Calculated properties

| formula | space group | system | theory | remark | defect formation enthalpy ΔH_f [eV] |
|---|---|---|---|---|---|
| PtNa2C2 | P-3m1, trigonal | neutral vacant Na site, 30-atom cell, from the pure elements | r2SCAN | - | 2.32 |
| Al4GaInN6 | P3m1, trigonal | neutral antisite In on the Al sublattice (site 1 of 4), 36-atom cell, from the pure elements | PET-OMat-S (machine-learned potential) | - | 3.16 |
| SnSi7C8 | F-43m | neutral H interstitial, 32-atom cell, from the pure elements | LDA | - | 2.38 |
| MnCaSi | P4/nmm, tetragonal | neutral antisite Mn on the Si sublattice, 24-atom cell, from the pure elements | MACE-MPA-0 (machine-learned potential) | doubtful: it relaxed to a cell whose proportions differ from the given one's by over 8% | 2.32 |